Relaxed structures from a DFT study of atomic O adsorbed on Rh(211) precovered with 7.5 C per nm²

They can include metastable forms and reference structures, such as a clean host or a free molecule. Learned potentials proposed many of the starting structures, and made any amorphous part.

A slab (C8ORh72), relaxed in rev-vdW-DF2 with the first 36 atoms held:
81
Lattice="10.4379 0 0 -2.0876 10.227 0 0 0 25" pbc="T T F"
Rh 9.394 0.852 6
Rh 7.307 2.557 6
Rh 5.219 4.261 6
Rh 3.131 5.966 6
Rh 1.044 7.67 6
Rh -1.044 9.375 6
Rh 3.479 0 6.778
Rh 1.392 1.704 6.778
Rh -0.696 3.409 6.778
Rh 7.654 5.114 6.778
Rh 5.567 6.818 6.778
Rh 3.479 8.523 6.778
Rh 5.915 0.852 7.556
Rh 3.827 2.557 7.556
Rh 1.74 4.261 7.556
Rh -0.348 5.966 7.556
Rh 8.002 7.67 7.556
Rh 5.915 9.375 7.556
Rh 0 0 8.334
Rh 8.35 1.704 8.334
Rh 6.263 3.409 8.334
Rh 4.175 5.114 8.334
Rh 2.088 6.818 8.334
Rh 0 8.523 8.334
Rh 2.436 0.852 9.112
Rh 0.348 2.557 9.112
Rh 8.698 4.261 9.112
Rh 6.611 5.966 9.112
Rh 4.523 7.67 9.112
Rh 2.436 9.375 9.112
Rh 6.959 0 9.89
Rh 4.871 1.704 9.89
Rh 2.783 3.409 9.89
Rh 0.696 5.114 9.89
Rh -1.392 6.818 9.89
Rh 6.959 8.523 9.89
Rh 9.366 0.862 10.617
Rh 7.299 2.555 10.624
Rh 5.214 4.253 10.635
Rh 3.123 5.96 10.629
Rh 1.036 7.666 10.609
Rh -1.036 9.354 10.615
Rh 1.385 1.687 11.427
Rh 9.712 3.399 11.434
Rh 7.625 5.092 11.44
Rh 5.551 6.774 11.405
Rh 3.461 8.498 11.422
Rh 1.391 10.208 11.453
Rh 5.917 0.799 12.181
Rh 3.781 2.502 12.239
Rh 1.671 4.204 12.171
Rh -0.422 5.953 12.197
Rh 7.971 7.686 12.23
Rh 5.93 9.361 12.2
Rh 8.328 10.215 12.857
Rh 8.443 1.738 13.03
Rh -0.029 8.583 13.009
Rh 6.298 3.416 13.096
Rh 4.262 5.191 13.107
Rh 2.082 6.939 13.052
C 2.405 5.16 13.755
Rh 4.572 7.761 13.758
C 6.588 8.184 13.781
C 6.72 1.54 13.911
C 4.506 3.343 13.938
Rh 8.747 4.236 13.858
Rh 6.653 6.132 13.937
C 0.157 6.913 13.928
Rh 2.504 9.368 13.881
Rh 2.32 0.75 14.098
Rh 0.255 2.431 14.221
C 0.409 0.552 14.669
Rh 5.147 10.109 14.681
Rh 2.697 3.492 14.758
Rh 0.726 5.2 14.769
Rh 4.988 1.702 14.896
Rh 8.97 7.052 14.96
C 8.02 5.424 15.08
Rh 7.58 9.255 15.144
C 3.789 0.234 15.163
O 0.886 3.465 15.791

A slab (C8ORh72), relaxed in rev-vdW-DF2 with the first 36 atoms held:
81
Lattice="10.4379 0 0 -2.0876 10.227 0 0 0 25" pbc="T T F"
Rh 9.394 0.852 6
Rh 7.307 2.557 6
Rh 5.219 4.261 6
Rh 3.131 5.966 6
Rh 1.044 7.67 6
Rh -1.044 9.375 6
Rh 3.479 0 6.778
Rh 1.392 1.704 6.778
Rh -0.696 3.409 6.778
Rh 7.654 5.114 6.778
Rh 5.567 6.818 6.778
Rh 3.479 8.523 6.778
Rh 5.915 0.852 7.556
Rh 3.827 2.557 7.556
Rh 1.74 4.261 7.556
Rh -0.348 5.966 7.556
Rh 8.002 7.67 7.556
Rh 5.915 9.375 7.556
Rh 0 0 8.334
Rh 8.35 1.704 8.334
Rh 6.263 3.409 8.334
Rh 4.175 5.114 8.334
Rh 2.088 6.818 8.334
Rh 0 8.523 8.334
Rh 2.436 0.852 9.112
Rh 0.348 2.557 9.112
Rh 8.698 4.261 9.112
Rh 6.611 5.966 9.112
Rh 4.523 7.67 9.112
Rh 2.436 9.375 9.112
Rh 6.959 0 9.89
Rh 4.871 1.704 9.89
Rh 2.783 3.409 9.89
Rh 0.696 5.114 9.89
Rh -1.392 6.818 9.89
Rh 6.959 8.523 9.89
Rh 9.364 0.852 10.617
Rh 7.293 2.553 10.618
Rh 5.209 4.261 10.638
Rh 3.122 5.963 10.634
Rh 1.043 7.658 10.617
Rh -1.031 9.352 10.608
Rh 1.395 1.696 11.419
Rh 9.72 3.393 11.444
Rh 7.625 5.093 11.433
Rh 5.546 6.782 11.409
Rh 3.461 8.492 11.435
Rh 1.395 10.208 11.444
Rh 5.91 0.79 12.198
Rh 3.776 2.507 12.214
Rh 1.687 4.22 12.199
Rh -0.418 5.952 12.188
Rh 7.977 7.691 12.231
Rh 5.921 9.364 12.209
Rh 8.331 10.209 12.86
Rh 8.386 1.726 13.009
Rh -0.011 8.588 12.974
Rh 6.26 3.442 13.08
Rh 4.209 5.218 13.124
Rh 2.099 6.911 13.114
C 6.627 8.15 13.749
Rh 8.699 4.227 13.837
Rh 4.601 7.792 13.794
C 6.658 1.608 13.889
Rh 0.254 2.5 13.917
C 4.44 3.392 13.904
C 2.322 5.088 13.891
Rh 6.65 6.115 13.925
C 0.196 6.919 13.909
Rh 2.478 9.387 13.888
Rh 2.285 0.776 14.081
C 0.377 0.665 14.636
Rh 0.567 5.164 14.735
Rh 2.702 3.417 14.798
Rh 4.975 10.186 14.796
Rh 4.926 1.739 14.892
Rh -1.464 7.19 14.896
C 8.108 5.522 15.034
C 3.742 0.26 15.162
Rh 7.479 9.35 15.157
O 6.107 10.038 16.284

A slab (C8ORh72), relaxed in rev-vdW-DF2 with the first 36 atoms held:
81
Lattice="10.4379 0 0 -2.0876 10.227 0 0 0 25" pbc="T T F"
Rh 9.394 0.852 6
Rh 7.307 2.557 6
Rh 5.219 4.261 6
Rh 3.131 5.966 6
Rh 1.044 7.67 6
Rh -1.044 9.375 6
Rh 3.479 0 6.778
Rh 1.392 1.704 6.778
Rh -0.696 3.409 6.778
Rh 7.654 5.114 6.778
Rh 5.567 6.818 6.778
Rh 3.479 8.523 6.778
Rh 5.915 0.852 7.556
Rh 3.827 2.557 7.556
Rh 1.74 4.261 7.556
Rh -0.348 5.966 7.556
Rh 8.002 7.67 7.556
Rh 5.915 9.375 7.556
Rh 0 0 8.334
Rh 8.35 1.704 8.334
Rh 6.263 3.409 8.334
Rh 4.175 5.114 8.334
Rh 2.088 6.818 8.334
Rh 0 8.523 8.334
Rh 2.436 0.852 9.112
Rh 0.348 2.557 9.112
Rh 8.698 4.261 9.112
Rh 6.611 5.966 9.112
Rh 4.523 7.67 9.112
Rh 2.436 9.375 9.112
Rh 6.959 0 9.89
Rh 4.871 1.704 9.89
Rh 2.783 3.409 9.89
Rh 0.696 5.114 9.89
Rh -1.392 6.818 9.89
Rh 6.959 8.523 9.89
Rh 9.378 0.832 10.632
Rh 7.302 2.555 10.62
Rh 5.215 4.257 10.626
Rh 3.123 5.96 10.627
Rh 1.031 7.663 10.622
Rh -1.05 9.366 10.62
Rh 1.373 1.675 11.428
Rh 9.72 3.385 11.424
Rh 5.551 6.799 11.441
Rh 3.456 8.5 11.423
Rh 1.37 10.194 11.435
Rh 7.621 5.099 11.451
Rh 1.7 4.215 12.148
Rh 5.91 0.801 12.19
Rh 3.794 2.505 12.19
Rh -0.406 5.929 12.183
Rh 7.938 7.658 12.221
Rh 5.907 9.366 12.166
Rh -0.02 0.103 13.041
Rh 8.44 1.729 13.032
Rh 6.295 3.409 13.068
Rh 4.262 5.166 13.087
Rh 2.085 6.908 13.071
Rh -0.043 8.574 13.083
Rh 8.701 4.246 13.849
C 2.434 5.116 13.78
Rh 4.526 7.761 13.796
Rh 2.411 0.876 13.873
C 6.704 1.586 13.918
Rh 0.328 2.544 13.858
C 4.509 3.32 13.899
C 0.223 6.805 13.902
C 8.5 8.595 13.899
Rh 2.47 9.374 13.866
Rh 6.644 6.089 14.037
Rh 5.067 10.13 14.639
Rh 2.732 3.466 14.792
Rh 0.731 5.083 14.765
Rh 4.974 1.72 14.93
C 6.067 7.762 14.861
Rh -1.402 6.927 14.972
C 3.71 0.285 15.095
C 7.996 5.324 15.177
Rh 7.287 9.068 15.33
O 0.864 3.214 15.639

A slab (C8ORh72), relaxed in rev-vdW-DF2 with the first 36 atoms held:
81
Lattice="10.4379 0 0 -2.0876 10.227 0 0 0 25" pbc="T T F"
Rh 9.394 0.852 6
Rh 7.307 2.557 6
Rh 5.219 4.261 6
Rh 3.131 5.966 6
Rh 1.044 7.67 6
Rh -1.044 9.375 6
Rh 3.479 0 6.778
Rh 1.392 1.704 6.778
Rh -0.696 3.409 6.778
Rh 7.654 5.114 6.778
Rh 5.567 6.818 6.778
Rh 3.479 8.523 6.778
Rh 5.915 0.852 7.556
Rh 3.827 2.557 7.556
Rh 1.74 4.261 7.556
Rh -0.348 5.966 7.556
Rh 8.002 7.67 7.556
Rh 5.915 9.375 7.556
Rh 0 0 8.334
Rh 8.35 1.704 8.334
Rh 6.263 3.409 8.334
Rh 4.175 5.114 8.334
Rh 2.088 6.818 8.334
Rh 0 8.523 8.334
Rh 2.436 0.852 9.112
Rh 0.348 2.557 9.112
Rh 8.698 4.261 9.112
Rh 6.611 5.966 9.112
Rh 4.523 7.67 9.112
Rh 2.436 9.375 9.112
Rh 6.959 0 9.89
Rh 4.871 1.704 9.89
Rh 2.783 3.409 9.89
Rh 0.696 5.114 9.89
Rh -1.392 6.818 9.89
Rh 6.959 8.523 9.89
Rh 9.369 0.855 10.613
Rh 7.294 2.557 10.62
Rh 5.212 4.259 10.639
Rh 3.123 5.963 10.633
Rh 1.035 7.655 10.632
Rh -1.031 9.346 10.626
Rh 1.4 1.7 11.416
Rh 9.72 3.398 11.444
Rh 7.623 5.102 11.441
Rh 5.548 6.779 11.4
Rh 3.451 8.492 11.431
Rh 1.384 10.199 11.457
Rh 5.912 0.792 12.188
Rh 3.792 2.507 12.216
Rh 1.69 4.215 12.192
Rh -0.419 5.949 12.195
Rh 7.962 7.688 12.226
Rh 5.922 9.346 12.197
Rh 8.314 10.215 12.845
Rh 8.402 1.726 12.998
Rh -0.049 8.561 13.038
Rh 6.297 3.422 13.095
Rh 4.219 5.189 13.11
Rh 2.094 6.891 13.115
Rh 8.701 4.296 13.828
Rh 4.598 7.742 13.771
C 6.603 8.244 13.826
C 6.722 1.526 13.928
Rh 0.248 2.542 13.907
C 4.498 3.364 13.915
C 2.348 5.069 13.886
Rh 6.678 6.138 13.874
C 0.205 6.868 13.9
Rh 2.515 9.361 13.884
Rh 2.279 0.788 14.054
C 0.354 0.728 14.608
Rh 5.216 10.094 14.684
Rh 2.746 3.388 14.776
Rh 0.604 5.106 14.762
Rh 4.993 1.702 14.878
C 8.284 5.828 14.852
C 3.754 0.26 15.108
Rh 7.664 9.326 15.183
Rh -1.005 7.126 15.471
O 8.385 8.336 16.584

A slab (C8ORh72), relaxed in rev-vdW-DF2 with the first 36 atoms held:
81
Lattice="10.4379 0 0 -2.0876 10.227 0 0 0 25" pbc="T T F"
Rh 9.394 0.852 6
Rh 7.307 2.557 6
Rh 5.219 4.261 6
Rh 3.131 5.966 6
Rh 1.044 7.67 6
Rh -1.044 9.375 6
Rh 3.479 0 6.778
Rh 1.392 1.704 6.778
Rh -0.696 3.409 6.778
Rh 7.654 5.114 6.778
Rh 5.567 6.818 6.778
Rh 3.479 8.523 6.778
Rh 5.915 0.852 7.556
Rh 3.827 2.557 7.556
Rh 1.74 4.261 7.556
Rh -0.348 5.966 7.556
Rh 8.002 7.67 7.556
Rh 5.915 9.375 7.556
Rh 0 0 8.334
Rh 8.35 1.704 8.334
Rh 6.263 3.409 8.334
Rh 4.175 5.114 8.334
Rh 2.088 6.818 8.334
Rh 0 8.523 8.334
Rh 2.436 0.852 9.112
Rh 0.348 2.557 9.112
Rh 8.698 4.261 9.112
Rh 6.611 5.966 9.112
Rh 4.523 7.67 9.112
Rh 2.436 9.375 9.112
Rh 6.959 0 9.89
Rh 4.871 1.704 9.89
Rh 2.783 3.409 9.89
Rh 0.696 5.114 9.89
Rh -1.392 6.818 9.89
Rh 6.959 8.523 9.89
Rh 9.387 0.849 10.633
Rh 7.299 2.555 10.638
Rh 5.216 4.252 10.627
Rh 3.15 5.938 10.61
Rh 1.018 7.674 10.611
Rh -1.048 9.366 10.613
Rh 1.367 1.693 11.435
Rh 9.71 3.368 11.433
Rh 7.638 5.087 11.434
Rh 5.559 6.791 11.428
Rh 3.476 8.51 11.422
Rh 1.377 10.214 11.436
Rh 5.874 0.806 12.216
Rh 3.761 2.549 12.197
Rh 1.725 4.274 12.227
Rh -0.342 5.942 12.219
Rh 7.999 7.602 12.202
Rh 5.868 9.308 12.17
Rh 2.066 6.796 12.834
Rh 0.065 0.026 13.04
Rh 4.168 5.201 13.028
Rh 0.034 8.511 13.022
Rh 6.263 3.474 13.098
Rh 8.406 1.841 13.155
C 8.709 0.008 13.771
Rh 2.458 0.802 13.825
C 0.405 4.785 13.752
C 6.507 1.686 13.918
C 4.37 3.481 13.917
Rh 8.819 4.389 13.943
Rh 6.543 6.037 13.859
C -1.659 8.38 13.94
Rh 2.333 9.318 13.891
Rh 0.441 2.738 13.961
Rh 4.356 7.565 14.196
C 2.439 7.489 14.616
Rh 4.766 1.715 14.747
Rh 6.974 8.581 14.767
Rh 4.904 10.157 14.752
C 1.9 2.094 15.037
Rh 2.79 3.74 15.006
Rh -1.176 6.843 14.997
C 7.862 5.585 15.086
Rh 1.292 5.915 15.116
O 5.228 8.38 15.778
